Calculated properties

Compound  Symmetry  System  Theory  Remark  Result
(101)-oriented α-cristobalite SiO2 with 4.9 single surface silanol groups per square nanometer  -  etch step (*O)SiF(CH3)2 + HCl(g) → *OH + SiClF(CH3)2(g) (HCl breaking the last Si-O back bond), 1.63 nm² supercell  HSE06-D3(BJ)//r2SCAN+rVV10 with a CCSD(T) cluster correction  not checked against measurements  adsorption energy E_ads before reaction (negative = exothermic) -0.37 eV; E_rxn (non-interacting products minus non-interacting reactants) 0.59 eV; energy of the adsorbed products relative to the separated reactants 0.08 eV; desorption energy of the gas-phase product 0.51 eV
first transition state of Ga-P bond breaking in the aqueous etching of GaP by HF (modeled with the Ga(OH)2(H2O)-PH2 cluster)  -  3 further explicit waters, etchant at 1 mol/L, direct path with no adduct; at this point: H transfer  ωB97M-V/SMD//B3LYP-D4  -  Wiberg bond index of the Ga–P bond to the leaving group 0.77; IAO partial charge of the central Ga 1.19 e; IAO charge on the leaving P 0.02 e
inward diffusion of O at the N-terminated ε-TaN(10-11) surface  -  the most weakly bound atom of an adsorbed layer of 9.5 O atoms/nm² (8 per cell), with the others left on the surface, from its most stable site up to 2.15 Å deep to that 2.15 to 4.3 Å deep  rev-vdW-DF2  not checked against measurements; the layer reconstructs the surface, and other reconstructions may be lower; a whole plane shifted sideways, so it may depend on the slab's size; the saddle leads to a state with a displaced host atom  E_a (overall, without ZPE) 2.50 eV; ZPE correction to the activation energy 0 eV; pre-exponential factor at 300 °C 5.9e+12 s⁻¹
2H-MoTe2  P63/mmc, no. 194  point defect Ni_i, Δμ_i = 0 for all elements, relative to the elemental phases  r2SCAN+rVV10 with HSE06 band edges  a lower state may be missing; not checked against measurements  formation energy (E_F = E_g/2) 0.77 eV; most stable charge state with the Fermi level at midgap 0.00 e
(111)A-oriented GaAs with a clean 2×2 surface  -  reaction PH2C(CH3)3(g) → PHC(CH3)3* + H* (dissociative adsorption; PHC(CH3)3 goes to the Ga atom and H to the As atom) at two bonded surface atoms (bare Ga and bare As), surface cell area 1.66 nm²  transition-state theory on ωB97M-V//r2SCAN+rVV10  r2SCAN+rVV10 missed its lab check on barriers  lg(k/s⁻¹), adsorbed state → TS, at 400 °C 1.4; lg(k/s⁻¹), adsorbed state → TS, at 550 °C 3.5; lg(k/s⁻¹), adsorbed state → TS, at 700 °C 5.0
fluorinated monoclinic HfO2(-111), with 18.3 F per nm²  -  one impact of a neutral 50 eV Ar atom, incident along the normal, on a line that passes 1.88 Å from F 1.8 Å above the top and 1.18 Å from F 1.2 Å above the top, slab at 0 K  RPBE on r2SCAN geometries  not checked against measurements; one trajectory, not a mean  net impact-induced energy change after slab relaxation, counting departed species at rest and taking the unimpacted slab plus free projectile as zero 5.67 eV
bilayer of GaSe-type GaInTe2 (Te-In-Ga-Te from the bottom) on GaSe-type GaInTe2 (Te-Ga-In-Te from the bottom) in AbbA BaaB stacking  -  sites labeled bottom to top, uppercase for anions and lowercase for cations  rev-vdW-DF2  not checked against measurements; sensitive to the choice of valence shells  vdW gap d_vdW (atomic plane to atomic plane) 3.329 Å
migration of the complex of substitutional Nb and a vacancy on Ni sites along the Σ3 (112) symmetric tilt grain boundary about [1-10] in CsCl-structured NiAl  -  -  GGA-PBEsol  not checked against measurements; a path might leave an antisite behind; a lower path may exist  activation energy for migration along [11-1] 3.01 eV
additional palladium atom in the amorphous Ni55W45 matrix  -  initially placed in the largest voids and relaxed, averaged over sites  r²SCAN  not checked against measurements; a learned potential made the glass; other atoms move most in some hops  insertion energy at the transition state of the easiest hop, with respect to bulk Pd 2.37 eV
Mo  Im-3m  ordered alloy with Ta on 1 of 16 Mo sites, neutral Mo15Ta cell of symmetry Pm-3m, in tension along [100], other stresses relaxed  RPBE  -  true axial stress σ_t under 1% tensile strain 3.55 GPa; true axial stress σ_t under 2.5% tensile strain 8.39 GPa; true axial stress σ_t under 5% tensile strain 15.6 GPa; true axial stress σ_t under 7.5% tensile strain 21.5 GPa; true axial stress σ_t under 10% tensile strain 25.5 GPa; true axial stress σ_t under 12.5% tensile strain 27.1 GPa
amorphous In2O3  -  In atom (bonded to 5 O; 3.20 Å from the defect) (the higher in coupling of 2 such) at interstitial H (charge -1; as H on metal; nearest metals In at 1.8 Å, In at 2.0 Å, In at 3.1 Å, In at 3.2 Å and In at 3.2 Å)  r²SCAN  such values missed their lab check, which had only other elements; a learned potential made the glass; usually not the lowest form at this charge  ¹¹⁵In C_Q 121 MHz; asymmetry η_Q of the quadrupole coupling tensor 0.73
tetragonal (P42/nmc) ZrO2 with Y on 6.25% of the cation sites and Mo on 3.12% of the cation sites  -  stress-free, one quasi-random Zr29Y2MoO64 cell  HSE06 on r2SCAN+rVV10 geometries  not checked against measurements  ΔE_HOMO relative to the polar Pca2_1 phase, aligned at the anions -0.17 eV; ΔE_CBM vs polar Pca21 phase (anion alignment) 0.40 eV